DFT results

monoclinic KH₂PO₂ (potassium phosphinate) in C2/c was studied in r2SCAN, where its avg. on-site spring constant k of K equals 41 N/m, its avg. on-site spring constant k of H equals 143 N/m, its avg. on-site spring constant k of P equals 918 N/m and its avg. on-site spring constant k of O equals 329 N/m.

tetragonal PdBi₂ was studied in r2SCAN+rVV10, where its avg. on-site spring constant k of Pd equals 44 N/m and its avg. on-site spring constant k of Bi equals 60 N/m.

rhombohedral strontium zinc nickel oxide Sr₃ZnNiO₆ in R3̄c was studied in r2SCAN+U, where its avg. on-site spring constant k of Sr equals 137 N/m, its avg. on-site spring constant k of Zn equals 117 N/m, its avg. on-site spring constant k of Ni equals 531 N/m and its avg. on-site spring constant k of O equals 164 N/m.

Within r2SCAN, tetragonal neodymium rhodium boride NdRh₄B₄ in P4₂/nmc is found to have an avg. on-site spring constant k of Nd of 144 N/m, an avg. on-site spring constant k of Rh of 195 N/m and an avg. on-site spring constant k of B of 134 N/m.

Within r2SCAN, half-Heusler ScAuSn is found to have an avg. on-site spring constant k of Sc of 117 N/m, an avg. on-site spring constant k of Au of 135 N/m and an avg. on-site spring constant k of Sn of 134 N/m.

monoclinic C₁₆H₁₂MnN₈ in C2/c was studied in r2SCAN+rVV10, where its avg. on-site spring constant k of Mn equals 120 N/m, its avg. on-site spring constant k of C equals 833 N/m, its avg. on-site spring constant k of N equals 618 N/m and its avg. on-site spring constant k of H equals 228 N/m.

Within r2SCAN, orthorhombic cesium copper oxide CsCuO₂ in Cmcm is found to have an avg. on-site spring constant k of Cs of 35 N/m, an avg. on-site spring constant k of Cu of 451 N/m and an avg. on-site spring constant k of O of 209 N/m.

CuCd2GaS4 in Cm was studied in r2SCAN, where its avg. on-site spring constant k of Cu equals 46 N/m, its avg. on-site spring constant k of Cd equals 110 N/m, its avg. on-site spring constant k of Ga equals 144 N/m and its avg. on-site spring constant k of S equals 137 N/m.

Within r2SCAN, hexagonal gadolinium palladium phosphide GdPdP in P6₃/mmc is found to have an avg. on-site spring constant k of Gd of 92 N/m, an avg. on-site spring constant k of Pd of 117 N/m and an avg. on-site spring constant k of P of 132 N/m.

alpha-beryllium dihydride was studied in r2SCAN, where its avg. on-site spring constant k of Be equals 217 N/m and its avg. on-site spring constant k of H equals 112 N/m.

Within r2SCAN, BiZn2O2(PO4) in Pnma is found to have an avg. on-site spring constant k of Bi of 238 N/m, an avg. on-site spring constant k of Zn of 152 N/m, an avg. on-site spring constant k of P of 970 N/m and an avg. on-site spring constant k of O of 277 N/m.

tetragonal Cd₂SeS in P4̄m2 was studied in r2SCAN+rVV10, where its avg. on-site spring constant k of Cd equals 93 N/m, its avg. on-site spring constant k of Se equals 124 N/m and its avg. on-site spring constant k of S equals 122 N/m.

trigonal Cs₂PtTeO₆ in P3̄m1 was studied in r2SCAN, where its avg. on-site spring constant k of Cs equals 27 N/m, its avg. on-site spring constant k of Pt equals 713 N/m, its avg. on-site spring constant k of Te equals 680 N/m and its avg. on-site spring constant k of O equals 218 N/m.

Within r2SCAN, hexagonal magnesium rhodium arsenide MgRh₆As₄ in P6̄m2 is found to have an avg. on-site spring constant k of Mg of 35 N/m, an avg. on-site spring constant k of Rh of 150 N/m and an avg. on-site spring constant k of As of 184 N/m.

tetragonal Ba₂FeO₃F in P4/nmm was studied in r2SCAN+U, where its avg. on-site spring constant k of Ba equals 118 N/m, its avg. on-site spring constant k of Fe equals 250 N/m, its avg. on-site spring constant k of O equals 137 N/m and its avg. on-site spring constant k of F equals 36 N/m.

Within r2SCAN, orthorhombic vanadium gallium nitride V₃GaN in Cmcm is found to have an avg. on-site spring constant k of V of 207 N/m, an avg. on-site spring constant k of Ga of 182 N/m and an avg. on-site spring constant k of N of 274 N/m.

Within r2SCAN, PMCA copper zinc tin sulfide is found to have an avg. on-site spring constant k of Cu of 62 N/m, an avg. on-site spring constant k of Zn of 102 N/m, an avg. on-site spring constant k of Sn of 204 N/m and an avg. on-site spring constant k of S of 147 N/m.

rhombohedral magnesium manganese titanium oxide MgMnTi₂O₆ in R3 was studied in r2SCAN+U, where its avg. on-site spring constant k of Mg equals 149 N/m, its avg. on-site spring constant k of Mn equals 149 N/m, its avg. on-site spring constant k of Ti equals 382 N/m and its avg. on-site spring constant k of O equals 208 N/m.

Within r2SCAN+U, trigonal sodium uranium fluoride Na₂UF₆ in P3̄ is found to have an avg. on-site spring constant k of Na of 44 N/m, an avg. on-site spring constant k of U of 386 N/m and an avg. on-site spring constant k of F of 94 N/m.

Within r2SCAN+rVV10, orthorhombic CdS (cadmium(II) sulfide) in Pmmn is found to have an avg. on-site spring constant k of Cd of 97 N/m and an avg. on-site spring constant k of S of 121 N/m.

Within r2SCAN+U, La5V2O12 in C2 is found to have an avg. on-site spring constant k of La of 200 N/m, an avg. on-site spring constant k of V of 434 N/m and an avg. on-site spring constant k of O of 161 N/m.

delta-zinc dicyanoaurate(I) in C2/c was studied in r2SCAN, where its avg. on-site spring constant k of Zn equals 178 N/m, its avg. on-site spring constant k of Au equals 195 N/m, its avg. on-site spring constant k of C equals 740 N/m and its avg. on-site spring constant k of N equals 696 N/m.

wurtz-stannite Cu₂CdSiSe₄ was studied in r2SCAN, where its avg. on-site spring constant k of Cu equals 61 N/m, its avg. on-site spring constant k of Cd equals 81 N/m, its avg. on-site spring constant k of Si equals 223 N/m and its avg. on-site spring constant k of Se equals 143 N/m.

Within r2SCAN, rhombohedral NaTi₂(PO₄)₃ (NTP) in R3̄c is found to have an avg. on-site spring constant k of Na of 42 N/m, an avg. on-site spring constant k of Ti of 388 N/m, an avg. on-site spring constant k of P of 982 N/m and an avg. on-site spring constant k of O of 350 N/m.